Calculated properties

1. Nb2Ir2SnGe (Pm): r2SCAN average Bader charge of Nb 1.45 e, average Bader charge of Ir -1.65 e, average Bader charge of Sn 0.35 e, average Bader charge of Ge 0.05 e
2. Ni2AlSi (P21): r2SCAN average Bader charge of Ni -1.06 e, average Bader charge of Al 2.03 e, average Bader charge of Si 0.09 e
3. NaSr2BiS4 (Imma): r2SCAN+rVV10 average Bader charge of Na 0.86 e, average Bader charge of Sr 1.51 e, average Bader charge of Bi 1.39 e, average Bader charge of S -1.32 e
4. Sc3Ru2In3 (P-62m): r2SCAN average Bader charge of Sc 1.49 e, average Bader charge of Ru -1.60 e, average Bader charge of In -0.42 e
5. Ba2Rh2In (C2/c): r2SCAN average Bader charge of Ba 1.11 e, average Bader charge of Rh -1.08 e, average Bader charge of In -0.05 e
6. MgIr4Si6 (I-42m): r2SCAN average Bader charge of Mg 1.65 e, average Bader charge of Ir -2.04 e, average Bader charge of Si 1.09 e
7. BaN (Cmmm): r2SCAN+rVV10 average Bader charge of Ba 0.89 e, average Bader charge of N -0.83 e
8. YPdPtIn (P-3m1): r2SCAN average Bader charge of Y 1.80 e, average Bader charge of Pd -0.91 e, average Bader charge of Pt -1.36 e, average Bader charge of In 0.46 e
9. NaBiZnTe3 (P21/m): r2SCAN+rVV10 average Bader charge of Na 0.86 e, average Bader charge of Bi 0.86 e, average Bader charge of Zn 0.54 e, average Bader charge of Te -0.76 e
10. AgTeO2(NO3) (Pbcn): r2SCAN average Bader charge of Ag 0.79 e, average Bader charge of N 0.89 e, average Bader charge of Te 2.43 e, average Bader charge of O -0.82 e
11. W3MoSe4S4 (P-6m2): r2SCAN+rVV10 average Bader charge of W 1.37 e, average Bader charge of Mo 1.03 e, average Bader charge of Se -0.54 e, average Bader charge of S -0.74 e
12. La3Ga2Sn3 (Cmcm): r2SCAN average Bader charge of La 1.35 e, average Bader charge of Ga -0.68 e, average Bader charge of Sn -0.90 e
13. Li2CdUS4 (P2/m): r2SCAN average Bader charge of Li 0.91 e, average Bader charge of Cd 1.00 e, average Bader charge of U 2.11 e, average Bader charge of S -1.23 e
14. Hf4SbAsP2 (P-6m2): r2SCAN average Bader charge of Hf 1.67 e, average Bader charge of Sb -1.28 e, average Bader charge of As -1.52 e, average Bader charge of P -1.95 e
15. CuIrS2 (P2/m): r2SCAN average Bader charge of Cu 0.51 e, average Bader charge of Ir 0.56 e, average Bader charge of S -0.54 e
16. BaCoAm2S5 (I4/mcm): r2SCAN average Bader charge of Ba 1.52 e, average Bader charge of Co 0.87 e, average Bader charge of Am 1.71 e, average Bader charge of S -1.16 e
17. LiIn2TiCl6 (P-1): r2SCAN+U average Bader charge of Li 0.92 e, average Bader charge of In 0.84 e, average Bader charge of Ti 1.93 e, average Bader charge of Cl -0.76 e
18. Yb5CuSn3 (P63/mcm): r2SCAN average Bader charge of Yb 1.32 e, average Bader charge of Cu -1.09 e, average Bader charge of Sn -1.84 e
19. PtCu4Ag (P-1): r2SCAN average Bader charge of Pt -0.68 e, average Bader charge of Cu 0.18 e, average Bader charge of Ag -0.02 e
20. Cs2LiAgF6 (P-3m1): r2SCAN average Bader charge of Cs 0.94 e, average Bader charge of Li 0.91 e, average Bader charge of Ag 1.50 e, average Bader charge of F -0.71 e
21. UH4C8O6 (P-1): r2SCAN+rVV10 average Bader charge of U 3.11 e, average Bader charge of H 0.10 e, average Bader charge of C 0.41 e, average Bader charge of O -1.13 e
22. V2MoTe6 (C2/m): r2SCAN+rVV10 average Bader charge of V 1.12 e, average Bader charge of Mo 0.66 e, average Bader charge of Te -0.48 e
23. Rh3Al (P63/mmc): r2SCAN average Bader charge of Rh -0.67 e, average Bader charge of Al 2.02 e
24. LiCe5Te8 (C2): r2SCAN+rVV10 average Bader charge of Li 0.91 e, average Bader charge of Ce 1.66 e, average Bader charge of Te -1.15 e
25. CaRuIrSi2 (I-4m2): r2SCAN average Bader charge of Ca 1.42 e, average Bader charge of Ru -0.91 e, average Bader charge of Ir -1.78 e, average Bader charge of Si 0.64 e
26. HfCo4Al8 (I4/mmm): r2SCAN average Bader charge of Hf 1.41 e, average Bader charge of Co -2.88 e, average Bader charge of Al 1.26 e
27. C16H16N2O3 (P-1): r2SCAN+rVV10 average Bader charge of C 0.30 e, average Bader charge of H 0.09 e, average Bader charge of O -1.20 e, average Bader charge of N -1.29 e
28. C6H10Cl2CuN14 (P21/c): r2SCAN+rVV10 average Bader charge of Cu 1.09 e, average Bader charge of C 0.59 e, average Bader charge of N -0.33 e, average Bader charge of H 0.12 e, average Bader charge of Cl -0.64 e
29. Li7AsN4 (P42/nmc): r2SCAN average Bader charge of Li 0.86 e, average Bader charge of As 2.02 e, average Bader charge of N -2.01 e
30. La6Pt5Au (C2/m): r2SCAN average Bader charge of La 1.56 e, average Bader charge of Pt -1.62 e, average Bader charge of Au -1.25 e
31. CeYO2I2 (P4mm): r2SCAN+rVV10 average Bader charge of Ce 2.02 e, average Bader charge of Y 2.17 e, average Bader charge of O -1.38 e, average Bader charge of I -0.71 e
32. Ti2NbSb2 (Cmc21): r2SCAN average Bader charge of Ti 1.14 e, average Bader charge of Nb 0.49 e, average Bader charge of Sb -1.39 e